Calculated properties

Compound	Space group	Method	Result
LiCa2Fe2N3	C2/c	r²SCAN shifted to the HSE06 gap	refractive index at 589 nm (along b) 3.04; refractive index at 589 nm (at 43° from c) 3.13; refractive index at 589 nm (at 39° from a) 4.06
C24H28B2N4Ni	P-1	r²SCAN+rVV10 shifted to the HSE06 gap	refractive index at 589 nm (at 35° from a) 1.67; refractive index at 589 nm (at 51° from c) 1.82; refractive index at 589 nm (at 38° from b) 1.87
TlLa5S8	I-4	r²SCAN shifted to the HSE06 gap	refractive index at 589 nm (across c) 2.94; refractive index at 589 nm (along c) 2.91
Gd2ReO5	I4/m	r²SCAN shifted to the HSE06 gap	refractive index at 589 nm (across c) 2.50; refractive index at 589 nm (along c) 2.67
BaCa2PtO5	Immm	r²SCAN shifted to the HSE06 gap	refractive index at 589 nm (along a) 2.20; refractive index at 589 nm (along b) 2.15; refractive index at 589 nm (along c) 2.24
Ca2YAgTe4	P2/m	r²SCAN+rVV10 shifted to the HSE06 gap	refractive index at 589 nm (at 45° from a) 3.05; refractive index at 589 nm (along b) 3.08; refractive index at 589 nm (at 25° from c) 3.17
LaTiS3	Pnma	r²SCAN shifted to the HSE06 gap	refractive index at 589 nm (along a) 3.71; refractive index at 589 nm (along b) 1.98; refractive index at 589 nm (along c) 3.44
K2Mg2PoO6	C2/m	r²SCAN shifted to the HSE06 gap	refractive index at 589 nm (perpendicular to the ab plane) 1.78; refractive index at 589 nm (along a) 1.88; refractive index at 589 nm (along b) 1.88